First-principles data

We ran DFT (r2SCAN) on brezinaite (Cr₃S₄) (C2/m) and found that its d(log moment)/d(log volume) is 0.50 and its modulus of hydrostatic compression is 75.0 GPa.

When Ba3Pt2O9 (R-3c) is calculated with DFT (r2SCAN), the size of the spin moment per platinum atom with spin-orbit interaction included is 0.41 Bohr magnetons and the net spin magnetic moment including spin–orbit interaction is 3.66 μB per formula unit.

We ran DFT (r2SCAN) on RuPtAl₂ (P4/mmm) and found that its ε_2 at 3 eV excluding the intraband (Drude) term is 13 and its ε_2 at 5 eV excluding the intraband (Drude) term is 7.3.

When SrIn2CrBr6 (P-1) is calculated with r2SCAN+U+rVV10 shifted to the HSE06 gap, the static refractive index n(0) is 1.94, the optical dielectric constant is 3.78, the refractive index at a wavelength of 589 nm is 2.00, the birefringence Δn at long wavelengths is 0.045, the double refraction for 589 nm light is 0.050 and the constringence is 23.

When Mg₂MnVO₆ (P1) is calculated with r2SCAN+U, the net magnetic moment μ is 0.40 Bohr magnetons per atom.

When K2NiF4-type rubidium tetrafluorozincate is calculated with DFT (r2SCAN), the bulk modulus is 46 GPa.

When cobalt(II) pyrophosphate (Co₂P₂O₇) (C2/c) is calculated with r2SCAN+U, the average spin moment m_s per Co site including the moments it induces is 3 Bohr magnetons.

We ran r2SCAN+rVV10 on Cs₆BaI₈ (R3̄) and found that its formation enthalpy is -1.82 eV/atom.

We ran DFT (r2SCAN) on EuPt₄Hg (F4̄3m) and found that its per-atom electron population of the occupied Hg(5d) states is 9.9 and its occupied Hg 5d band centre relative to E_F is -7.22 eV.

When TlCdHfF₇ (Cmcm) is calculated with DFT (r2SCAN), the electric field gradient (EFG) V_zz at thallium nuclei is -6.35 ×10²¹ V/m², the electric field gradient asymmetry η at the thallium nucleus is 0.68, the electric field gradient (EFG) V_zz at cadmium nuclei is 4.10 ×10²¹ V/m², the electric field gradient asymmetry η at the cadmium nucleus is 0.98, the electric field gradient (EFG) V_zz at hafnium nuclei is -5.01 ×10²¹ V/m² and the electric field gradient asymmetry η at the hafnium nucleus is 0.19.

When CsYCu₂Sb₂ (P3̄m1) is calculated with r2SCAN+rVV10, the shortest Cu–Sb distance is 2.57 Å, the shortest Y–Cu distance is 3.06 Å and the shortest Cs–Sb distance is 3.87 Å.

We ran r2SCAN+rVV10 shifted to the HSE06 gap on C₁₀H₁₀Cu₃N₄O₁₂ (P2₁/c) and found that its direct absorption edge (α = 1 μm⁻¹) is 3.65 eV, its calculated absorption onset relative to the band gap is 0.03 eV, its direct absorption edge (α = 10 μm⁻¹) is 3.70 eV, its coefficient of direct absorption for 589 nm light is 0.00 per μm and its photovoltaic efficiency limit of a 0.5 μm film from direct optical transitions is 0.7 %.

We ran DFT (r2SCAN) on Ca₂Cu₄Si₃P (P4mm) and found that its unscreened Drude plasma energy is 4.83 eV, its lowest principal unscreened plasma frequency is 4.09 eV, its lowest-energy plasmon is 16.17 eV, its α_s (opaque sample) is 49 %, its daylight transmittance of a 10 nm film is 37 % and its hyperbolic window width is 0.00 eV.

We ran DFT (r2SCAN) on Mg₅Pt₃ (C2/m) and found that its Pt-5d N(E_F) per eV per Pt atom is 0.14.

When La2Pd2Al3 (C2/m) is calculated with DFT (r2SCAN), the ⟨V_Bader⟩(La) is 24.2 Å3, the ⟨V_Bader⟩(Pd) is 28.7 Å3 and the ⟨V_Bader⟩(Al) is 15.1 Å3.

When HgScF₅ (Immm) is calculated with r2SCAN+rVV10, the VB1–VB2 splitting is 0.95 eV.